crystal, symmetry, system, theory, net magnetization [μB per atom]
C14H8Fe2N6O4S4, P-1, at 4 GPa, TM, 0.05